Simulation summary

crystal	system	functional	remark	log10(k$_{1}$/s⁻¹), forward step, T = 200 °C	log10(k$_{1}$/s⁻¹), forward step, T = 300 °C	log10(k$_{1}$/s⁻¹), forward step, T = 400 °C	log10(k$_{rev}$/s⁻¹) at 300 °C, per site at unit coverages
Ru(10$\bar{1}$1): RuO(acac)* -> RuO* + acac*	acac: acetylacetonate	harmonic transition-state theory on r2SCAN+rVV10//rev-vdW-DF2	the same calculation in rev-vdW-DF2 missed its lab check on barriers; DFT didn't follow the whole path	1.2	3.5	5.1	1.7
N$_{2}$H$_{4}$* dissociation to 2 NH$_{2}$* on the Mo(110) surface covered with 7.1 NH per nm²	supercell area of 1.12 nm²	harmonic transition-state theory on rev-vdW-DF2	this method missed its lab check on clean surfaces' barriers; the layer has a lower arrangement that the search missed; the search may have missed a lower arrangement of the layer	11.1	11.6	11.9	-14.1